formula; system; method; remark; ΔE vs. bulk α phase (R-3c) + free H2O at 0 K [meV per cation]; energy of the bulk phase the film was cut from, relative to α (corundum, R-3c) [meV per cation]
free-standing Al2O3(-201) (θ parent phase, C2/m, thickness of 6 cation layers); orientation referred to a 11.8 Å × 2.9 Å × 5.6 Å cell, 2×1 periodic cell, after adsorption of 2 H2O per 41 Å² on each face; one-shot HSE06 on r²SCAN+rVV10 orbitals and geometries; not checked against measurements; 24.4; 45.1